DFT results

With HSE, we obtain for a neutral S vacancy defect (VS) (site 2 of 7) in monoclinic Mg₄Zn₄S₇Se (Pm, No. 6) (32-atom supercell) a mean radial displacement of the defect's first coordination shell (positive outward) of -0.152 Å and a maximum host-atom displacement of 0.674 Å. Calculations on a neutral N vacancy defect (VN) (4-fold site) in monoclinic Li₃H₃N₂ (Pm, No. 6) (32-atom supercell) with GGA-PBEsol yield a mean radial displacement of the defect's first coordination shell (positive outward) of -0.336 Å and a maximum host-atom displacement of 0.392 Å. With r²SCAN, we obtain for a neutral Ti vacancy defect (VTi) (site 2 of 2) in hexagonal Ti₆GaSi (P-6m2, No. 187) (24-atom supercell) a mean radial displacement of the defect's first coordination shell (positive outward) of -0.051 Å and a maximum host-atom displacement of 0.219 Å. Calculations on a neutral In vacancy defect (VIn) (site 1 of 7) in triclinic In₇P₂As₂Sb₃ (P1, No. 1) (28-atom supercell) with r²SCAN yield a mean radial displacement of the defect's first coordination shell (positive outward) of -0.308 Å and a maximum host-atom displacement of 0.684 Å. With r²SCAN, we obtain for a neutral Ga-on-Zr antisite defect (GaZr) in trigonal Zr₃RhGa₅ (P31m, No. 157) (27-atom supercell) a mean radial displacement of the defect's first coordination shell (positive outward) of -0.015 Å and a maximum host-atom displacement of 0.179 Å. With r²SCAN, we obtain for a neutral Pt-on-S antisite defect (PtS) (next to 1 Pt and 1 S) in triclinic BaPtS₆ (P-1, No. 2) (24-atom supercell) a mean radial displacement of the defect's first coordination shell (positive outward) of -0.423 Å and a maximum host-atom displacement of 0.831 Å. With r²SCAN, we obtain for a neutral La vacancy defect (VLa) (next to 4 Cu and 3 Ir) in orthorhombic La₄Ir₃Cu (Pmm2, No. 25) (32-atom supercell) a mean radial displacement of the defect's first coordination shell (positive outward) of 0.083 Å and a maximum host-atom displacement of 0.443 Å. With r²SCAN, we obtain for a neutral Al vacancy defect (VAl) (site 3 of 3) in monoclinic Ga₃Al₃P₄Sb₂ (Cm, No. 8) (36-atom supercell) a mean radial displacement of the defect's first coordination shell (positive outward) of -0.227 Å and a maximum host-atom displacement of 0.463 Å. With r²SCAN, we obtain for a neutral La vacancy in LaPdIn (P31m) (27-atom cell) a mean radial displacement of the defect's first coordination shell (positive outward) of -0.027 Å and a maximum host-atom displacement of 0.237 Å. Calculations on a neutral Ni-on-Al antisite in PdNi3Ga3Al (R3) (32-atom cell) with r²SCAN yield a mean radial displacement of the defect's first coordination shell (positive outward) of -0.016 Å and a maximum host-atom displacement of 0.111 Å. With r²SCAN, we obtain for a neutral Co-on-Ru antisite (site 3 of 3) in Y2Ru3CoSi4 (P-4m2) (30-atom cell) a mean radial displacement of the defect's first coordination shell (positive outward) of -0.045 Å and a maximum host-atom displacement of 0.046 Å. Calculations on a neutral Zn vacancy in ScPtZn (Cmcm) (36-atom cell) with r²SCAN yield a mean radial displacement of the defect's first coordination shell (positive outward) of -0.026 Å and a maximum host-atom displacement of 0.112 Å.